Calculated properties

compound & symmetry & system & method & density of states within about 0.2 eV of the Fermi energy [states/eV per atom] & Fermi-surface average of vF [10⁵ m/s] & strain energy per atom [meV/atom] & shearing stress [GPa] \\
\hline
1T-NbSe2 & P-3m1 & +1.8% shear strain between [11-20] and [0001] & HSE06+D3(BJ) & 0.417 & 6.470 & 0.679 & 0.590 \\